Formula	Symmetry	Case	Method	Remark	Result
Ge<sub>3</sub>Si<sub>5</sub>	P3m1	-1.5% (0001) biaxial strain, out-of-plane dimension fixed	PBEsol	-	mean nearest-neighbour (NN) spacing 2.356 Å; minimum first-shell distance around Ge 2.366 Å; largest Ge–ligand distance in the first coordination shell 2.449 Å
RbSnBr3	Pm-3m	+1% biaxial strain in the (111) plane, other dimensions held	PBE	-	mean nearest-neighbour (NN) spacing 3.202 Å; minimum first-shell distance around Rb 4.171 Å; largest Rb–ligand distance in the first coordination shell 4.199 Å
Ge3N4	I-43d	+1.5% biaxial strain in the (111) plane, other dimensions held	PBEsol	-	mean nearest-neighbour (NN) spacing 1.860 Å; minimum first-shell distance around N 1.858 Å; largest N–ligand distance in the first coordination shell 1.868 Å
VMo<sub>2</sub>CrN<sub>4</sub>	P-6m2	shear strain of +5.4% between the [11-20] and [0001] directions	PBEsol	-	mean nearest-neighbour (NN) spacing 2.012 Å; minimum first-shell distance around Cr 1.958 Å; largest Cr–ligand distance in the first coordination shell 2.085 Å
GaSc<sub>3</sub>N<sub>4</sub>	P-43m	lattice fixed to that of GaY<sub>3</sub>N<sub>4</sub>	PBE	-	mean nearest-neighbour (NN) spacing 2.198 Å; average distance from the Sc site to its 4 nearest neighbors 2.219 Å
Ti<sub>8</sub>C<sub>5</sub>	R-3m	+1.5% (0001) biaxial strain, out-of-plane dimension fixed	PBEsol	-	mean nearest-neighbour (NN) spacing 2.112 Å; minimum first-shell distance around Ti 2.100 Å; largest Ti–ligand distance in the first coordination shell 2.171 Å
W<sub>4</sub>S<sub>5</sub>Se<sub>3</sub>	P3m1	-1.5% (0001) biaxial strain, out-of-plane dimension fixed	PBE+D3(BJ)	-	mean nearest-neighbour (NN) spacing 2.441 Å; minimum first-shell distance around Se 2.512 Å; largest Se–ligand distance in the first coordination shell 2.519 Å
Hf<sub>3</sub>Zr<sub>2</sub>S<sub>10</sub>	C2/m	+2% strain along the [010] axis, no transverse cell relaxation	PBE+D3(BJ)	-	mean nearest-neighbour (NN) spacing 2.541 Å; minimum first-shell distance around Zr 2.556 Å; largest Zr–ligand distance in the first coordination shell 2.568 Å
Al<sub>4</sub>P<sub>3</sub>Sb	Cm	shear strain of +2.4% between the [010] and [001] directions	r2SCAN	-	mean nearest-neighbour (NN) spacing 2.398 Å; minimum first-shell distance around Sb 2.573 Å; largest Sb–ligand distance in the first coordination shell 2.630 Å
WAs<sub>2</sub> (tungsten diarsenide)	C2/m	lattice fixed to that of NbAs<sub>2</sub>	r2SCAN	-	mean nearest-neighbour (NN) spacing 2.611 Å; average distance from the W site to its 11 nearest neighbors 2.858 Å
In6As5Sb	Pm	+1.5% shear strain between [010] and [100]	r2SCAN	doubtful: the k-mesh, or the interpolation on it, may be too coarse	mean nearest-neighbour (NN) spacing 2.656 Å; minimum first-shell distance around In 2.627 Å; largest In–ligand distance in the first coordination shell 2.806 Å
AgNbCl<sub>6</sub>	-	sheet	PBEsol	-	mean nearest-neighbour (NN) spacing 2.370 Å; thickness d from the bottommost to the topmost atom 9.215 Å; unit-cell parameter a 6.232 Å; unit cell dimension b 6.779 Å; average distance from the Ag site to its 8 nearest neighbors 3.073 Å
YSc<sub>3</sub>Ga<sub>3</sub>N<sub>7</sub>	R3m	lattice fixed to that of YSc<sub>3</sub>In<sub>3</sub>N<sub>7</sub>	PBEsol	-	mean nearest-neighbour (NN) spacing 2.281 Å; average distance from the Ga site to its 6 nearest neighbors 2.266 Å
MoReS<sub>4</sub>	-	sheet, ΔL/L<sub>0</sub> = +1% along the in-plane direction orthogonal to a shortest lattice vector, other dimensions clamped	PBE	-	mean nearest-neighbour (NN) spacing 2.399 Å; thickness d from the bottommost to the topmost atom 3.247 Å; minimum first-shell distance around S 2.385 Å; largest S–ligand distance in the first coordination shell 2.474 Å
cubic antiperovskite MgCNi<sub>3</sub>	-	-2.4% (001) biaxial strain, out-of-plane dimension fixed	PBEsol	-	mean nearest-neighbour (NN) spacing 2.003 Å; minimum first-shell distance around Ni 1.842 Å; largest Ni–ligand distance in the first coordination shell 1.887 Å
GeS (germanium monosulfide)	Pnma	lattice fixed to that of SnS	rev-vdW-DF2	-	mean nearest-neighbour (NN) spacing 2.419 Å; average distance from the Ge site to its 3 nearest neighbors 2.519 Å
Ti2CrN3	Immm	+1.6% biaxial strain in the (001) plane, other dimensions held	PBEsol	-	mean nearest-neighbour (NN) spacing 2.076 Å; minimum first-shell distance around Cr 2.079 Å; largest Cr–ligand distance in the first coordination shell 2.122 Å
Pt<sub>3</sub>PdZn<sub>4</sub>	Pmm2	+2.25% (001) biaxial strain, out-of-plane dimension fixed	PBEsol	-	mean nearest-neighbour (NN) spacing 2.635 Å; minimum first-shell distance around Pd 2.615 Å; largest Pd–ligand distance in the first coordination shell 2.824 Å
Ag<sub>5</sub>CuSn<sub>2</sub>	Pm	+2.4% (001) biaxial strain, out-of-plane dimension fixed	r2SCAN	-	mean nearest-neighbour (NN) spacing 2.918 Å; minimum first-shell distance around Ag 2.874 Å; largest Ag–ligand distance in the first coordination shell 3.102 Å
SnSeTe	-	sheet, on the lattice of MoSeTe	PBEsol	-	mean nearest-neighbour (NN) spacing 2.966 Å; thickness d from the bottommost to the topmost atom 5.005 Å; average distance from the Sn site to its 6 nearest neighbors 3.068 Å
BiSb<sub>3</sub>Se<sub>6</sub>	-	sheet	PBE	-	mean nearest-neighbour (NN) spacing 2.652 Å; thickness d from the bottommost to the topmost atom 6.229 Å; unit-cell parameter a 4.029 Å; unit cell dimension b 21.57 Å; avg. 1NN shell distance (Se site) 2.722 Å
Sr<sub>2</sub>BiNbO<sub>6</sub>	Pmm2	lattice fixed to that of Ba<sub>2</sub>BiNbO<sub>6</sub>	PBEsol	-	mean nearest-neighbour (NN) spacing 2.088 Å; average distance from the Sr site to its 8 nearest neighbors 2.802 Å
CdSnHg<sub>2</sub>Se<sub>4</sub>	Pmmm	-4.5% (001) biaxial strain, out-of-plane dimension fixed	PBEsol	-	mean nearest-neighbour (NN) spacing 2.732 Å; minimum first-shell distance around Se 2.732 Å; largest Se–ligand distance in the first coordination shell 2.830 Å
ZrHf<sub>3</sub>N<sub>4</sub>	C2/m	lattice fixed to that of ZrTi<sub>3</sub>N<sub>4</sub>	PBEsol	-	mean nearest-neighbour (NN) spacing 2.142 Å; average distance from the Hf site to its 6 nearest neighbors 2.144 Å